{"formula": "BaLaMnN4", "sg": "P21/m", "xc": "r2SCAN", "avg. Bader charge (Ba) [e]": 1.51, "avg. Bader charge (La) [e]": 1.96, "avg. Bader charge (Mn) [e]": 1.57, "avg. Bader charge (N) [e]": -1.26}
{"formula": "rhombohedral Rb3(B12H12)I", "sg": "R-3m", "xc": "r2SCAN", "avg. Bader charge (Rb) [e]": 0.87, "avg. Bader charge (B) [e]": 0.50, "avg. Bader charge (H) [e]": -0.66, "avg. Bader charge (I) [e]": -0.78}
{"formula": "tetragonal In2SiTe", "sg": "I-42d", "xc": "r2SCAN+rVV10", "avg. Bader charge (In) [e]": 0.55, "avg. Bader charge (Si) [e]": -0.41, "avg. Bader charge (Te) [e]": -0.68}
{"formula": "Bi2Fe2O7", "sg": "Fd-3m", "xc": "r2SCAN+U", "avg. Bader charge (Bi) [e]": 2.03, "avg. Bader charge (Fe) [e]": 1.98, "avg. Bader charge (O) [e]": -1.15}
{"formula": "orthorhombic intermetallic La3Y2Sc", "sg": "Cmmm", "xc": "r2SCAN", "avg. Bader charge (La) [e]": 0.23, "avg. Bader charge (Y) [e]": 0.05, "avg. Bader charge (Sc) [e]": -0.81}
{"formula": "monoclinic intermetallic Pd2Ag5", "sg": "C2/m", "xc": "r2SCAN", "avg. Bader charge (Pd) [e]": -0.20, "avg. Bader charge (Ag) [e]": 0.08}
{"formula": "monoclinic intermetallic Pd6Cu2Zn", "sg": "C2/m", "xc": "r2SCAN", "avg. Bader charge (Pd) [e]": -0.17, "avg. Bader charge (Cu) [e]": 0.25, "avg. Bader charge (Zn) [e]": 0.54}
{"formula": "rhombohedral hafnium molybdenum carbide (HfMoC2)", "sg": "R3m", "xc": "r2SCAN", "avg. Bader charge (Hf) [e]": 1.99, "avg. Bader charge (Mo) [e]": 1.37, "avg. Bader charge (C) [e]": -1.68}
{"formula": "cubic intermetallic VMo2Cr", "sg": "F-43m", "xc": "r2SCAN", "avg. Bader charge (V) [e]": 0.69, "avg. Bader charge (Mo) [e]": -0.39, "avg. Bader charge (Cr) [e]": 0.08}
{"formula": "orthorhombic lithium silver bromide (Li2AgBr3)", "sg": "Imm2", "xc": "r2SCAN+rVV10", "avg. Bader charge (Li) [e]": 0.90, "avg. Bader charge (Ag) [e]": 0.48, "avg. Bader charge (Br) [e]": -0.76}
{"formula": "triclinic C34H32N2S2", "sg": "P-1", "xc": "r2SCAN+rVV10", "avg. Bader charge (C) [e]": 0.02, "avg. Bader charge (H) [e]": 0.03, "avg. Bader charge (N) [e]": -1.12, "avg. Bader charge (S) [e]": 0.24}
{"formula": "monoclinic intermetallic Y3Ni2Sn4", "sg": "C2/m", "xc": "r2SCAN", "avg. Bader charge (Y) [e]": 1.67, "avg. Bader charge (Ni) [e]": -0.81, "avg. Bader charge (Sn) [e]": -0.85}